Simulation summary

m-HfO₂ (-101) slab in vacuum (P21/c, 8 cation layers), 35 Å² surface cell, 1 H₂O added to each of the top and bottom faces / r2SCAN+rVV10 (remark: not checked against measurements) / mean bond length of surface oxygen with 3 cation neighbours: 2.09 Å / average q_Bader of surface O bound to 3 cations: -1.31 e / avg. M–OH bond length (surface OH, bound to 1 cation): 1.97 Å / average q_Bader of surface OH bound to 1 cation: -0.65 e / average M–OH bond length for surface OH coordinated to 2 cations: 2.18 Å / average Bader charge of surface OH bonded to 2 cations: -0.67 e
a free-standing (011) film of 8 cation layers cut from polar orthorhombic (Pca21) ZrO2, polar axis c, at -1.5% biaxial strain, bare, faces named by its polarization as cut / r2SCAN+rVV10 (remark: not checked against measurements; the film left that phase as it relaxed, and what it became depends on the search) / ⟨dM–O⟩ for μ_3-O at the positive polar surface: 2.14 Å / mean QTAIM charge of O with 3 nearest-neighbour cations at the polarisation's positive face: -1.32 e
isolated slab with 5 metal-atom layers built from bulk P42/nmc Hf₀.₅Zr₀.₅O₂ in the (101) orientation, indexed on a 3.6 × 3.6 × 5.2 Å cell, Hf and Zr in alternate planes, in-plane lattice relaxed, with areas as cut, bare / r2SCAN+rVV10 (remark: not checked against measurements) / average M–O_3c bond length at the lower-vacuum-level surface: 2.18 Å / avg. O Bader charge (bound to 3 cations, lower-E_vac face): -1.34 e / average M–O_4c bond length at the lower-vacuum-level surface: 2.18 Å / avg. O Bader charge (bound to 4 cations, lower-E_vac face): -1.34 e
3-cation-layer CeO₂(110) slab (fluorite, Fm-3m) in vacuum, without adsorbed species / r2SCAN+rVV10 (remark: not checked against measurements) / mean bond length of surface oxygen with 3 cation neighbours: 2.33 Å / average q_Bader of surface O bound to 3 cations: -1.16 e
a free-standing (0001) film of 4 cation layers cut from α (corundum, R-3c) Ga2O3, indexed on a 5.0 × 5.0 × 13.4 Å cell, bare / r2SCAN+rVV10 (remark: not checked against measurements) / mean bond length of surface oxygen with 3 cation neighbours: 1.89 Å / average q_Bader of surface O bound to 3 cations: -1.26 e
freestanding ZnO thin film with (11-20) orientation and 8 cation layers derived from the wurtzite structure (P63mc), without adsorbed species / r2SCAN+rVV10 (remark: not checked against measurements) / mean bond length of surface oxygen with 3 cation neighbours: 1.89 Å / average q_Bader of surface O bound to 3 cations: -1.21 e